{"formula": "barium magnesium zirconium oxide (BaMg2Zr2O7)", "sg": "I4/mmm, #139", "xc": "r²SCAN", "11 component of the elastic stiffness tensor in Voigt notation [GPa]": 327, "12 component of the elastic stiffness tensor in Voigt notation [GPa]": 105, "13 component of the elastic stiffness tensor in Voigt notation [GPa]": 84.3, "33 component of the elastic stiffness tensor in Voigt notation [GPa]": 236, "44 component of the elastic stiffness tensor in Voigt notation [GPa]": 85.5, "66 component of the elastic stiffness tensor in Voigt notation [GPa]": 98.5}
{"formula": "Ca2Cu(AsO4)2·2H2O", "sg": "P21/c, #14", "xc": "HSE06", "calculated direct gap Eg^dir [eV]": 4.56}
{"formula": "BaVF5", "sg": "P212121", "xc": "r2SCAN+U", "electron effective mass m* [mₑ]": 37.00}
{"formula": "Co2Ti3Nb(PO4)6", "sg": "R3, #146", "xc": "r2SCAN+U", "mean Bader atomic volume of cobalt [Å^3]": 11.8, "mean Bader atomic volume of titanium [Å^3]": 7.5, "mean Bader atomic volume of niobium [Å^3]": 9.2, "mean Bader atomic volume of phosphorus [Å^3]": 2.8, "mean Bader atomic volume of oxygen [Å^3]": 15.4}